Relaxed structures from a DFT study of SiH2Cl2 adsorbed on Si-terminated NbSi2(10-12) precovered with 16.9 Nb per nm²

They can include metastable forms and reference structures, such as a clean host or a free molecule. Learned potentials proposed many of the starting structures, and made any amorphous part.

A slab (Cl2H2Nb53Si61), relaxed in rev-vdW-DF2 with the first 45 atoms held:
118
Lattice="14.3393 0 0 -4.658 10.7008 0 0 0 30" pbc="T T F"
Si 10.837 1.617 6
Si 6.56 2.243 6.037
Si -0.275 5.184 6
Si 9.787 5.81 6.037
Si 2.952 8.751 6
Si -1.325 9.377 6.037
Si 13.782 0.504 6.487
Si 2.67 4.071 6.487
Si 5.897 7.638 6.487
Nb 8.364 0.541 6.881
Si 4.105 1.081 6.863
Nb 11.592 4.108 6.881
Si 7.332 4.648 6.863
Nb 0.479 7.674 6.881
Si 10.559 8.215 6.863
Nb 0.284 2.986 7.313
Nb 3.511 6.553 7.313
Nb 6.738 10.12 7.313
Nb 1.702 0.082 7.744
Nb 4.929 3.648 7.744
Nb 8.156 7.215 7.744
Si 9.119 3.031 7.763
Si -1.993 6.598 7.763
Si 1.234 10.165 7.763
Si 12.238 1.901 8.138
Si 1.126 5.468 8.138
Si 4.353 9.035 8.138
Si 6.803 2.023 8.588
Si 2.526 2.649 8.626
Si 10.03 5.59 8.588
Si 5.753 6.216 8.626
Si -1.082 9.157 8.588
Si 8.981 9.783 8.626
Si 9.748 0.911 9.076
Si -1.364 4.478 9.076
Si 1.863 8.045 9.076
Nb 4.331 0.947 9.47
Si 0.071 1.487 9.451
Nb 7.558 4.514 9.47
Si 3.298 5.054 9.451
Nb 10.785 8.081 9.47
Si 6.525 8.621 9.451
Nb 10.589 3.393 9.901
Nb -0.523 6.96 9.901
Nb 2.704 10.526 9.901
Si -2.812 10.553 10.343
Nb 12.01 0.471 10.357
Si 5.078 3.432 10.356
Nb 0.897 4.041 10.351
Si 8.301 6.999 10.357
Nb 4.123 7.602 10.367
Si 8.2 2.305 10.693
Si 11.417 5.876 10.706
Si 0.303 9.442 10.694
Si 2.778 2.429 11.213
Si 12.854 3.016 11.177
Si 6.008 5.983 11.223
Si 1.739 6.565 11.181
Si 9.224 9.529 11.214
Si 4.972 10.138 11.198
Si 5.709 1.268 11.647
Si 8.968 4.824 11.622
Si -2.187 8.386 11.661
Si 10.326 1.933 12.037
Si -0.781 5.495 12.026
Si 2.434 9.07 12.025
Nb 0.302 1.347 12.101
Nb 3.536 4.911 12.124
Nb 6.771 8.479 12.149
Nb 3.33 0.187 12.446
Nb 6.615 3.74 12.435
Nb 9.792 7.282 12.486
Nb 7.991 0.844 12.794
Nb 11.254 4.39 12.808
Nb 0.099 7.977 12.782
Si 12.151 0.322 12.951
Si 0.991 3.859 12.972
Si 4.245 7.435 12.976
Si 7.107 6.305 13.546
Si -4.036 9.869 13.454
Si 3.762 2.718 13.558
Si 1.776 6.399 13.742
Si 12.979 2.855 13.825
Si 4.993 9.982 13.802
Nb 5.687 1.236 14.317
Nb 8.976 4.751 14.276
Nb -2.198 8.354 14.344
Nb 10.457 1.853 14.575
Nb -0.664 5.429 14.568
Nb 2.526 9.026 14.557
Si -0.141 9.768 14.628
Si 7.751 2.637 14.669
Si 11.002 6.181 14.7
Nb 5.477 4.395 14.836
Nb 2.319 0.817 14.933
Nb 8.888 7.903 15.006
Nb 13.611 0.732 15.063
Nb 2.332 4.305 15.115
Nb 5.679 7.857 15.071
Nb 6.944 10.022 15.411
Nb 3.622 6.473 15.491
Nb 0.381 2.905 15.8
Nb 11.581 3.981 15.949
Nb 0.543 7.606 15.919
Nb 8.305 0.45 15.968
Nb 7.281 5.631 16.284
Nb 3.958 2.258 16.39
Nb -1.855 6.718 16.746
Nb 9.127 3.189 16.799
Nb -1.596 9.429 16.772
Nb 1.105 10.351 16.762
Nb 6.461 2.54 16.903
Nb 9.687 5.986 16.952
Cl 0.031 2.85 18.368
H 2.061 5.002 18.54
Cl 3.356 2.364 18.999
Si 1.758 3.723 19.219
H 1.472 3.755 20.681

A slab (Cl2H2Nb53Si61), relaxed in rev-vdW-DF2 with the first 45 atoms held:
118
Lattice="14.3393 0 0 -4.658 10.7008 0 0 0 30" pbc="T T F"
Si 10.837 1.617 6
Si 6.56 2.243 6.037
Si -0.275 5.184 6
Si 9.787 5.81 6.037
Si 2.952 8.751 6
Si -1.325 9.377 6.037
Si 13.782 0.504 6.487
Si 2.67 4.071 6.487
Si 5.897 7.638 6.487
Nb 8.364 0.541 6.881
Si 4.105 1.081 6.863
Nb 11.592 4.108 6.881
Si 7.332 4.648 6.863
Nb 0.479 7.674 6.881
Si 10.559 8.215 6.863
Nb 0.284 2.986 7.313
Nb 3.511 6.553 7.313
Nb 6.738 10.12 7.313
Nb 1.702 0.082 7.744
Nb 4.929 3.648 7.744
Nb 8.156 7.215 7.744
Si 9.119 3.031 7.763
Si -1.993 6.598 7.763
Si 1.234 10.165 7.763
Si 12.238 1.901 8.138
Si 1.126 5.468 8.138
Si 4.353 9.035 8.138
Si 6.803 2.023 8.588
Si 2.526 2.649 8.626
Si 10.03 5.59 8.588
Si 5.753 6.216 8.626
Si -1.082 9.157 8.588
Si 8.981 9.783 8.626
Si 9.748 0.911 9.076
Si -1.364 4.478 9.076
Si 1.863 8.045 9.076
Nb 4.331 0.947 9.47
Si 0.071 1.487 9.451
Nb 7.558 4.514 9.47
Si 3.298 5.054 9.451
Nb 10.785 8.081 9.47
Si 6.525 8.621 9.451
Nb 10.589 3.393 9.901
Nb -0.523 6.96 9.901
Nb 2.704 10.526 9.901
Nb 12 0.475 10.322
Nb 0.899 4.027 10.333
Si 8.314 6.989 10.343
Si 5.087 3.421 10.373
Nb 4.129 7.602 10.361
Si -2.778 10.564 10.373
Si 8.197 2.297 10.72
Si 11.408 5.868 10.737
Si 0.291 9.46 10.726
Si 2.772 2.416 11.223
Si 12.833 3.022 11.182
Si 6.015 5.975 11.232
Si 1.759 6.54 11.158
Si 9.226 9.549 11.181
Si 4.969 10.161 11.187
Si 5.704 1.26 11.68
Si 8.983 4.827 11.659
Si -2.208 8.414 11.674
Nb 0.292 1.349 12.018
Si 10.345 1.914 12.011
Si -0.783 5.422 11.997
Si 2.451 9.042 12.023
Nb 3.576 4.936 12.131
Nb 6.788 8.491 12.098
Nb 6.635 3.734 12.467
Nb 9.76 7.318 12.483
Nb 3.299 0.203 12.589
Nb 0.086 7.872 12.715
Nb 8.009 0.809 12.834
Si 12.147 0.306 12.907
Nb 11.263 4.348 12.854
Si 1.016 3.776 12.951
Si 4.362 7.432 12.966
Si 3.732 2.761 13.544
Si 7.117 6.368 13.543
Si -4.215 9.85 13.471
Si 1.786 6.397 13.729
Si 5.245 10.083 13.829
Si -1.211 2.814 13.948
Nb -2.144 8.533 14.348
Nb 5.673 1.278 14.387
Nb 8.985 4.821 14.357
Si 0.196 9.655 14.405
Nb 10.542 1.896 14.542
Nb 2.705 8.99 14.547
Nb 1.561 1.487 14.637
Nb -0.662 5.433 14.575
Si 11.002 6.325 14.647
Si 7.791 2.654 14.709
Nb 5.438 4.312 14.842
Nb 8.703 8.067 14.997
Nb 5.72 8.028 15.137
Nb 13.341 0.561 15.161
Nb 2.192 4.323 15.16
Nb 3.7 6.454 15.358
Nb 8.421 0.439 15.948
Nb 11.607 4.092 15.921
Nb 0.524 7.584 15.896
Nb 3.888 2.286 16.216
Nb -1.406 10.26 16.242
Nb 6.654 10.273 16.174
Nb 0.165 3.082 16.256
Nb 7.192 5.734 16.299
Nb -1.897 6.899 16.672
Nb 1.143 10.372 16.746
Nb 9.225 3.127 16.831
Nb 6.455 2.494 17.032
Nb 9.761 6.082 16.989
H 6.81 5.726 18.229
Si 7.915 4.534 18.428
H 9.007 3.394 18.814
Cl 6.327 3.327 19.495
Cl 9.233 6.098 19.517

A slab (Cl2H2Nb53Si61), relaxed in rev-vdW-DF2 with the first 45 atoms held:
118
Lattice="14.3393 0 0 -4.658 10.7008 0 0 0 30" pbc="T T F"
Si 10.837 1.617 6
Si 6.56 2.243 6.037
Si -0.275 5.184 6
Si 9.787 5.81 6.037
Si 2.952 8.751 6
Si -1.325 9.377 6.037
Si 13.782 0.504 6.487
Si 2.67 4.071 6.487
Si 5.897 7.638 6.487
Nb 8.364 0.541 6.881
Si 4.105 1.081 6.863
Nb 11.592 4.108 6.881
Si 7.332 4.648 6.863
Nb 0.479 7.674 6.881
Si 10.559 8.215 6.863
Nb 0.284 2.986 7.313
Nb 3.511 6.553 7.313
Nb 6.738 10.12 7.313
Nb 1.702 0.082 7.744
Nb 4.929 3.648 7.744
Nb 8.156 7.215 7.744
Si 9.119 3.031 7.763
Si -1.993 6.598 7.763
Si 1.234 10.165 7.763
Si 12.238 1.901 8.138
Si 1.126 5.468 8.138
Si 4.353 9.035 8.138
Si 6.803 2.023 8.588
Si 2.526 2.649 8.626
Si 10.03 5.59 8.588
Si 5.753 6.216 8.626
Si -1.082 9.157 8.588
Si 8.981 9.783 8.626
Si 9.748 0.911 9.076
Si -1.364 4.478 9.076
Si 1.863 8.045 9.076
Nb 4.331 0.947 9.47
Si 0.071 1.487 9.451
Nb 7.558 4.514 9.47
Si 3.298 5.054 9.451
Nb 10.785 8.081 9.47
Si 6.525 8.621 9.451
Nb 10.589 3.393 9.901
Nb -0.523 6.96 9.901
Nb 2.704 10.526 9.901
Si -2.818 10.554 10.347
Nb 12.01 0.47 10.359
Si 5.079 3.434 10.354
Nb 0.896 4.039 10.358
Si 8.301 7 10.357
Nb 4.124 7.603 10.366
Si 8.2 2.308 10.691
Si 11.415 5.88 10.699
Si 0.308 9.438 10.689
Si 2.778 2.423 11.207
Si 12.851 3.011 11.185
Si 6.009 5.982 11.224
Si 1.742 6.57 11.182
Si 9.226 9.53 11.21
Si 4.971 10.136 11.199
Si 5.717 1.27 11.632
Si 8.958 4.827 11.625
Si -2.186 8.384 11.661
Si 10.324 1.937 12.035
Si -0.79 5.506 12.026
Si 2.437 9.067 12.028
Nb 0.298 1.342 12.116
Nb 3.533 4.907 12.121
Nb 6.767 8.473 12.147
Nb 3.354 0.182 12.429
Nb 6.613 3.735 12.438
Nb 9.787 7.288 12.49
Nb 7.996 0.847 12.791
Nb 11.241 4.411 12.798
Nb 0.104 7.975 12.784
Si 12.134 0.316 12.954
Si 1.008 3.872 12.97
Si 4.242 7.436 12.976
Si 3.782 2.714 13.536
Si 7.108 6.303 13.549
Si -4.082 9.829 13.465
Si 12.914 2.835 13.781
Si 1.795 6.417 13.758
Si 4.995 9.98 13.803
Nb 5.701 1.228 14.303
Nb 8.976 4.747 14.284
Nb -2.188 8.354 14.345
Nb 10.443 1.848 14.573
Nb -0.664 5.438 14.56
Nb 2.53 9.026 14.564
Si -0.128 9.767 14.633
Si 7.745 2.637 14.685
Si 10.998 6.186 14.724
Nb 2.283 0.76 14.859
Nb 5.489 4.383 14.857
Nb 8.884 7.897 15.03
Nb 13.576 0.729 15.062
Nb 2.402 4.325 15.092
Nb 5.677 7.854 15.071
Nb 6.918 10.021 15.449
Nb 3.631 6.493 15.544
Nb 0.412 2.914 15.569
Nb 11.621 3.962 15.949
Nb 0.53 7.609 15.931
Nb 8.306 0.452 15.975
Nb 4.007 2.126 16.298
Nb 7.286 5.632 16.285
Nb 9.166 3.183 16.791
Nb -1.851 6.671 16.801
Nb -1.593 9.445 16.761
Nb 1.13 10.356 16.777
Nb 6.438 2.533 16.928
Nb 9.696 5.955 17.01
Cl -1.253 6.396 19.397
H 11.386 4.011 19.725
Cl 9.689 6.41 19.665
Si 11.44 5.4 20.227
H 11.533 5.599 21.696

A slab (Cl2H2Nb53Si61), relaxed in rev-vdW-DF2 with the first 45 atoms held:
118
Lattice="14.3393 0 0 -4.658 10.7008 0 0 0 30" pbc="T T F"
Si 10.837 1.617 6
Si 6.56 2.243 6.037
Si -0.275 5.184 6
Si 9.787 5.81 6.037
Si 2.952 8.751 6
Si -1.325 9.377 6.037
Si 13.782 0.504 6.487
Si 2.67 4.071 6.487
Si 5.897 7.638 6.487
Nb 8.364 0.541 6.881
Si 4.105 1.081 6.863
Nb 11.592 4.108 6.881
Si 7.332 4.648 6.863
Nb 0.479 7.674 6.881
Si 10.559 8.215 6.863
Nb 0.284 2.986 7.313
Nb 3.511 6.553 7.313
Nb 6.738 10.12 7.313
Nb 1.702 0.082 7.744
Nb 4.929 3.648 7.744
Nb 8.156 7.215 7.744
Si 9.119 3.031 7.763
Si -1.993 6.598 7.763
Si 1.234 10.165 7.763
Si 12.238 1.901 8.138
Si 1.126 5.468 8.138
Si 4.353 9.035 8.138
Si 6.803 2.023 8.588
Si 2.526 2.649 8.626
Si 10.03 5.59 8.588
Si 5.753 6.216 8.626
Si -1.082 9.157 8.588
Si 8.981 9.783 8.626
Si 9.748 0.911 9.076
Si -1.364 4.478 9.076
Si 1.863 8.045 9.076
Nb 4.331 0.947 9.47
Si 0.071 1.487 9.451
Nb 7.558 4.514 9.47
Si 3.298 5.054 9.451
Nb 10.785 8.081 9.47
Si 6.525 8.621 9.451
Nb 10.589 3.393 9.901
Nb -0.523 6.96 9.901
Nb 2.704 10.526 9.901
Nb 11.999 0.47 10.325
Nb 0.9 4.025 10.321
Si 5.097 3.415 10.395
Si 8.316 6.994 10.35
Nb 4.128 7.601 10.362
Si -2.782 10.557 10.373
Si 8.2 2.299 10.726
Si 11.406 5.871 10.738
Si 0.288 9.461 10.729
Si 2.771 2.405 11.201
Si 12.832 3.009 11.16
Si 6.005 5.963 11.236
Si 1.76 6.547 11.159
Si 9.222 9.543 11.189
Si 4.958 10.166 11.187
Si 9.007 4.839 11.637
Si 5.7 1.255 11.703
Si -2.215 8.407 11.691
Nb 0.282 1.345 12.013
Si 10.358 1.903 12.011
Si -0.779 5.426 11.967
Si 2.447 9.047 12.026
Nb 3.566 4.918 12.134
Nb 6.775 8.485 12.083
Nb 6.679 3.745 12.483
Nb 9.768 7.318 12.494
Nb 3.264 0.197 12.612
Nb 0.077 7.876 12.721
Nb 8.007 0.832 12.846
Si 12.138 0.25 12.938
Si 1.041 3.796 12.899
Nb 11.296 4.334 12.851
Si 4.359 7.434 12.967
Si 3.628 2.697 13.541
Si 7.099 6.347 13.509
Si -4.172 9.869 13.48
Si 1.805 6.42 13.726
Si 5.24 10.072 13.82
Si -1.178 2.785 13.966
Nb 9.028 4.831 14.315
Nb 5.666 1.314 14.448
Nb -2.146 8.511 14.389
Si 0.172 9.688 14.394
Nb 10.544 1.873 14.546
Nb -0.637 5.436 14.517
Nb 1.46 1.539 14.64
Nb 2.671 8.981 14.554
Si 7.821 2.658 14.739
Si 11.055 6.295 14.663
Nb 5.249 4.23 14.799
Nb 8.544 8.16 14.889
Nb 5.723 8.023 15.139
Nb 13.316 0.54 15.203
Nb 2.102 4.309 15.161
Nb 3.709 6.447 15.35
Nb 11.686 4.019 15.909
Nb 0.443 7.611 15.871
Nb 8.499 0.391 15.952
Nb 7.196 5.61 16.181
Nb 6.667 10.251 16.207
Nb -1.481 10.415 16.158
Nb 3.796 2.318 16.272
Nb 0.099 3.212 16.357
Nb -1.814 6.516 16.746
Nb 1.131 10.396 16.707
Nb 9.241 3.207 16.836
H 5.66 4.412 16.751
Nb 9.725 5.974 16.999
Nb 6.584 2.736 17.067
Cl 7.483 0.682 18.348
Si 8.024 4.75 18.531
H 9.171 5.916 18.842
Cl 7.344 4.769 20.533

A slab (Cl2H2Nb53Si61), relaxed in rev-vdW-DF2 with the first 45 atoms held:
118
Lattice="14.3393 0 0 -4.658 10.7008 0 0 0 30" pbc="T T F"
Si 10.837 1.617 6
Si 6.56 2.243 6.037
Si -0.275 5.184 6
Si 9.787 5.81 6.037
Si 2.952 8.751 6
Si -1.325 9.377 6.037
Si 13.782 0.504 6.487
Si 2.67 4.071 6.487
Si 5.897 7.638 6.487
Nb 8.364 0.541 6.881
Si 4.105 1.081 6.863
Nb 11.592 4.108 6.881
Si 7.332 4.648 6.863
Nb 0.479 7.674 6.881
Si 10.559 8.215 6.863
Nb 0.284 2.986 7.313
Nb 3.511 6.553 7.313
Nb 6.738 10.12 7.313
Nb 1.702 0.082 7.744
Nb 4.929 3.648 7.744
Nb 8.156 7.215 7.744
Si 9.119 3.031 7.763
Si -1.993 6.598 7.763
Si 1.234 10.165 7.763
Si 12.238 1.901 8.138
Si 1.126 5.468 8.138
Si 4.353 9.035 8.138
Si 6.803 2.023 8.588
Si 2.526 2.649 8.626
Si 10.03 5.59 8.588
Si 5.753 6.216 8.626
Si -1.082 9.157 8.588
Si 8.981 9.783 8.626
Si 9.748 0.911 9.076
Si -1.364 4.478 9.076
Si 1.863 8.045 9.076
Nb 4.331 0.947 9.47
Si 0.071 1.487 9.451
Nb 7.558 4.514 9.47
Si 3.298 5.054 9.451
Nb 10.785 8.081 9.47
Si 6.525 8.621 9.451
Nb 10.589 3.393 9.901
Nb -0.523 6.96 9.901
Nb 2.704 10.526 9.901
Nb 12 0.461 10.344
Nb 0.89 4.042 10.337
Si 5.094 3.437 10.381
Si 8.297 7.003 10.362
Nb 4.125 7.607 10.352
Si -2.816 10.553 10.387
Si 8.192 2.302 10.695
Si 11.429 5.882 10.674
Si 0.311 9.429 10.691
Si 2.766 2.418 11.198
Si 12.884 2.973 11.163
Si 5.999 5.97 11.216
Si 1.743 6.59 11.178
Si 9.228 9.534 11.22
Si 4.952 10.13 11.213
Si 5.732 1.292 11.628
Si 8.967 4.824 11.576
Si -2.188 8.385 11.665
Si 10.307 1.942 12.03
Si -0.788 5.523 12.013
Si 2.436 9.068 12.019
Nb 3.521 4.881 12.121
Nb 0.324 1.327 12.19
Nb 6.772 8.47 12.168
Nb 3.42 0.163 12.432
Nb 6.641 3.754 12.477
Nb 9.809 7.232 12.49
Nb 11.253 4.394 12.737
Nb 7.982 0.907 12.85
Nb 0.1 7.973 12.799
Si 12.162 0.349 12.912
Si 1.072 3.974 12.921
Si 4.208 7.358 12.979
Si 7.009 6.209 13.529
Si 3.3 2.621 13.666
Si 9.726 9.629 13.655
Si 12.898 2.849 13.752
Si 1.903 6.521 13.786
Si 4.928 9.914 13.777
Nb 9.043 4.613 14.181
Nb 5.54 1.283 14.28
Nb -2.307 8.361 14.32
Nb -0.654 5.438 14.544
Nb 10.459 1.795 14.569
Nb 2.556 9.017 14.556
Nb 1.934 0.355 14.718
Si 11.009 6.102 14.685
Si -0.182 9.757 14.679
Si 7.584 2.683 14.806
Nb 5.045 4.329 14.762
Nb 8.77 7.546 15.062
Nb 5.536 7.726 15.106
Nb 7.006 9.815 15.123
Nb 13.432 0.849 15.195
Nb 0.661 2.785 15.166
Nb 2.354 4.6 15.279
Nb 8.331 0.451 15.931
Nb 11.697 3.933 15.919
Nb 0.415 7.571 15.937
Nb 3.441 6.713 16.016
Nb 7.189 5.237 16.072
Nb 3.658 1.887 16.269
Nb 9.148 3.076 16.8
Nb -2.107 6.82 16.775
Nb 1.2 10.33 16.781
Nb 6.211 2.406 17.003
Nb 9.568 5.668 16.972
Nb -1.497 9.649 16.961
H 3.051 0.921 17.933
H 0.05 10.045 18.374
Si 4.638 1.085 18.59
Cl -2.614 8.298 18.751
Cl 4.078 1.005 20.603

A slab (Nb53Si60), relaxed in rev-vdW-DF2 with the first 45 atoms held:
113
Lattice="14.3393 0 0 -4.658 10.7008 0 0 0 30" pbc="T T F"
Si 10.837 1.617 6
Si 6.56 2.243 6.037
Si -0.275 5.184 6
Si 9.787 5.81 6.037
Si 2.952 8.751 6
Si -1.325 9.377 6.037
Si 13.782 0.504 6.487
Si 2.67 4.071 6.487
Si 5.897 7.638 6.487
Nb 8.364 0.541 6.881
Si 4.105 1.081 6.863
Nb 11.592 4.108 6.881
Si 7.332 4.648 6.863
Nb 0.479 7.674 6.881
Si 10.559 8.215 6.863
Nb 0.284 2.986 7.313
Nb 3.511 6.553 7.313
Nb 6.738 10.12 7.313
Nb 1.702 0.082 7.744
Nb 4.929 3.648 7.744
Nb 8.156 7.215 7.744
Si 9.119 3.031 7.763
Si -1.993 6.598 7.763
Si 1.234 10.165 7.763
Si 12.238 1.901 8.138
Si 1.126 5.468 8.138
Si 4.353 9.035 8.138
Si 6.803 2.023 8.588
Si 2.526 2.649 8.626
Si 10.03 5.59 8.588
Si 5.753 6.216 8.626
Si -1.082 9.157 8.588
Si 8.981 9.783 8.626
Si 9.748 0.911 9.076
Si -1.364 4.478 9.076
Si 1.863 8.045 9.076
Nb 4.331 0.947 9.47
Si 0.071 1.487 9.451
Nb 7.558 4.514 9.47
Si 3.298 5.054 9.451
Nb 10.785 8.081 9.47
Si 6.525 8.621 9.451
Nb 10.589 3.393 9.901
Nb -0.523 6.96 9.901
Nb 2.704 10.526 9.901
Nb 12.001 0.472 10.328
Nb 0.9 4.027 10.32
Si 8.314 6.996 10.344
Si 5.083 3.419 10.375
Nb 4.126 7.602 10.359
Si -2.781 10.561 10.381
Si 8.206 2.294 10.716
Si 11.398 5.87 10.734
Si 0.282 9.461 10.73
Si 2.774 2.413 11.229
Si 12.833 3.009 11.17
Si 6.016 5.981 11.22
Si 1.759 6.547 11.155
Si 9.229 9.552 11.209
Si 4.973 10.158 11.181
Si 9 4.832 11.632
Si 5.697 1.247 11.68
Si -2.226 8.4 11.712
Nb 0.288 1.356 12.024
Si 10.352 1.904 12.026
Si -0.79 5.43 11.957
Si 2.443 9.038 12.027
Nb 3.579 4.934 12.134
Nb 6.787 8.484 12.094
Nb 6.653 3.743 12.443
Nb 9.755 7.312 12.487
Nb 3.253 0.209 12.64
Nb 0.072 7.883 12.725
Nb 8.005 0.795 12.822
Si 12.139 0.282 12.929
Si 1.037 3.83 12.9
Nb 11.288 4.337 12.854
Si 4.357 7.449 12.963
Si 7.084 6.351 13.544
Si -4.116 9.888 13.505
Si 3.674 2.74 13.588
Si 1.802 6.416 13.708
Si 5.232 10.065 13.849
Si -1.213 2.802 14.002
Nb 8.978 4.826 14.289
Nb 5.676 1.296 14.363
Nb -2.135 8.466 14.431
Si 0.154 9.672 14.434
Nb -0.65 5.458 14.491
Nb 10.51 1.873 14.577
Si 7.812 2.65 14.63
Nb 2.652 8.976 14.563
Nb 1.405 1.669 14.669
Si 11.011 6.274 14.675
Nb 5.43 4.314 14.804
Nb 8.66 8.098 14.942
Nb 13.318 0.531 15.183
Nb 2.146 4.33 15.162
Nb 5.735 7.992 15.152
Nb 3.714 6.443 15.331
Nb 8.391 0.467 15.938
Nb 11.595 4.01 15.948
Nb 0.469 7.571 15.881
Nb -1.521 10.635 16.036
Nb 6.719 10.171 16.171
Nb 3.893 2.383 16.328
Nb 7.228 5.671 16.296
Nb -0.005 3.483 16.383
Nb -1.787 6.4 16.749
Nb 1.074 10.498 16.738
Nb 9.069 3.226 16.808
Nb 6.533 2.511 16.933
Nb 9.603 6.059 16.873
